Calculated properties

Q: What does binary-encounter-Bethe (BEB) theory on G0W0 levels//ωB97X-D3(BJ) give for gaseous InF2Cl (name: chlorodifluoroindium) (remark: not checked against measurements)?
A: The total EI cross section (200 eV) is 8.09 Å², the total EI cross section (500 eV) is 5.22 Å² and the total EI cross section (1000 eV) is 3.30 Å².

Task: estimate the binary-encounter-Bethe (BEB) theory on G0W0 levels//ωB97X-D3(BJ) result for gaseous OF2 (name: oxygen difluoride) (remark: not checked against measurements).
Answer: total EI cross section (200 eV) 3.79 Å², total EI cross section (500 eV) 2.56 Å² and total EI cross section (1000 eV) 1.64 Å²

Q: What does binary-encounter-Bethe (BEB) theory on G0W0 levels//ωB97X-D3(BJ) give for gaseous TeOF4 (name: tetrafluorooxotellurium) (remark: not checked against measurements)?
A: The total EI cross section (200 eV) is 8.46 Å², the total EI cross section (500 eV) is 5.55 Å² and the total EI cross section (1000 eV) is 3.53 Å².

Q: What does binary-encounter-Bethe (BEB) theory on G0W0 levels//ωB97X-D3(BJ) give for gaseous SiF4(NHMe2) (name: (dimethylamine)tetrafluorosilicon) (remark: not checked against measurements)?
A: The total EI cross section (200 eV) is 12.8 Å², the total EI cross section (500 eV) is 8.10 Å² and the total EI cross section (1000 eV) is 5.07 Å².

Task: estimate the binary-encounter-Bethe (BEB) theory on G0W0 levels//ωB97X-D3(BJ) result for gaseous [InCl3]2 (name: indium trichloride dimer) (remark: not checked against measurements).
Answer: total EI cross section (200 eV) 20.5 Å², total EI cross section (500 eV) 12.3 Å² and total EI cross section (1000 eV) 7.49 Å²